## Li2Mg5In2O9 in Cm
G0W0 with the Bethe-Salpeter equation (from r²SCAN) results
remark: estimated for the indirect exciton, with the direct one at 5.50 eV
computed optical gap E_opt from G_0W_0 plus the Bethe-Salpeter equation: 5.26 eV

## Sr16Au2Zr3Ti11O48 in P1
G0W0 with the Bethe-Salpeter equation (from r²SCAN) results
computed optical gap E_opt from G_0W_0 plus the Bethe-Salpeter equation: 1.73 eV
computed binding energy of the exciton associated with the optical gap: 0.38 eV